DFT results

formula; symmetry; method; result
GaRhO₃; No. 148; DFT (r2SCAN); calculated VBM–CBM gap 1.8 eV
BaPd2Si; Pnma; DFT (PBEsol); "calculated density 7.08 g cm⁻³; N(E_F) 0.33 per eV per atom"